* YMgSn (P-62m): DFT-r2SCAN mean E_vac for a set of vacancies 0.92 eV
* Pt3Cd2Ga (R-3m): DFT-r2SCAN net magnetic moment μ 0.0 Bohr magnetons per atom
* Zr4C3N (R-3m): DFT-r2SCAN formation energy from the elements -1.3 eV atom⁻¹
* NaCaTa2O6 (Cmmm): DFT-r2SCAN shear modulus μ 105 GPa, elastic modulus 262 GPa